DFT results

When Al5As2Sb3 (space group R3m, #160) is calculated with HISS, the computed band-gap energy is 1.62 eV.
We ran DFT (r2SCAN) on the (001) surface of Bi2Te2Se (space group P21/m) (11.9 Å film) and found that its computed band-gap energy is 0.42 eV. As measured, bulk Bi2Te2Se (R-3m) has a band gap of 0.3 eV.
When the Pb3SeTe2(001) surface (space group Immm, #71) (20.1 Å film) is calculated with MGGAC, the computed band-gap energy is 0.70 eV.
We ran DFT (LDA) on Al3CoNiW3 (space group P-62c, #190) and found that its computed band-gap energy is 0.00 eV.
We ran hybrid DFT (HSE06) on the (100) surface of BaCaPb (space group Pnma) (8.8 Å film) (remark: doubtful: the cells may differ in a second way, such as a distortion that only some of them made, so their differences needn't come from the stated change) and found that its computed band-gap energy is 0.00 eV.
When the PdPt2Sn6(10-10) surface (space group P-3m1, #164) (3.9 Å film) is calculated with hybrid DFT (HSE06), the computed band-gap energy is 0.00 eV.
We ran DFT (LDA) on Na2PtS2 (space group Immm, #71) and found that its computed band-gap energy is 0.50 eV.
When the (11-20) surface of LaAu2ZnAl2 (space group P-3m1) (6.6 Å film) is calculated with WC, the computed band-gap energy is 0.00 eV.
When the AuNb4(001) surface (space group C2/m, #12) (16.2 Å film) is calculated with DFT (LDA), the computed band-gap energy is 0.00 eV.
When the Pd5Pt(010) surface (space group C2/m, #12) (4.1 Å film) is calculated with TM, the computed band-gap energy is 0.00 eV.
We ran MS-PBEl on the (10-10) surface of MgPtSn (space group P-62m) (10.7 Å film) and found that its computed band-gap energy is 0.00 eV.
When the B2CRh2Y(100) surface (space group I4/mmm, #139) (7.5 Å film) is calculated with hybrid DFT (HSE06), the computed band-gap energy is 0.00 eV.
We ran HISS on the CSi8Sn(11-20) surface (space group R3m, #160) (7.5 Å film) (remark: doubtful) and found that its computed band-gap energy is 0.23 eV.
We ran DFT (r2SCAN) on AlIn3Pt4Ta4 (space group P-43m, #215) and found that its computed band-gap energy is 1.12 eV.
We ran hybrid DFT (HSE06) on the AlIn4PSb4(100) surface (space group Imm2, #44) (6.7 Å film) and found that its computed band-gap energy is 0.82 eV.
When the GaHf4N2Sn(11-20) surface (space group P-6m2, #187) (6.4 Å film) is calculated with hybrid DFT (HSE06), the computed band-gap energy is 0.00 eV.
When the GeNiPd(10-10) surface (space group P-62m, #189) (21.5 Å film) is calculated with HSE12s, the computed band-gap energy is 0.00 eV.
We ran DFT (r2SCAN) on the Fe3MnNi(100) surface (space group I4mm, #107) (9.7 Å film) and found that its computed band-gap energy is 0.00 eV.
When the (11-20) surface of NbWSi2C4 (space group P3m1) (6.3 Å film) is calculated with HISS, the computed band-gap energy is 0.00 eV.
When a (010) film of Ni2SnY2 (about 11 Å thick) is calculated with HISS, the computed band-gap energy is 0.00 eV.
When Cd3MgTe4 (space group P-43m, #215) is calculated with DFT (r2SCAN), the computed band-gap energy is 1.60 eV.
When the Pd4Sc5Zn(110) surface (space group P4/mmm, #123) (6.9 Å film) is calculated with hybrid DFT (HSE06), the computed band-gap energy is 0.00 eV.
When Al6Cu2Ru (space group P-3m1, #164) is calculated with DFT (LDA), the computed band-gap energy is 0.00 eV.
We ran HISS on the CuRh4Zr5(110) surface (space group P4/mmm, #123) (4.6 Å film) and found that its computed band-gap energy is 0.00 eV.